Calculated properties

## AgBaTeCl (P4/nmm)
HSE06 hybrid DFT results
calculated least direct gap: 2.18 eV
calculated band gap with spin-orbit coupling: 1.94 eV
calculated least direct gap with spin-orbit coupling: 1.94 eV

## K5OsO6 (C2/m)
HSE06 hybrid DFT results
calculated least direct gap: 1.49 eV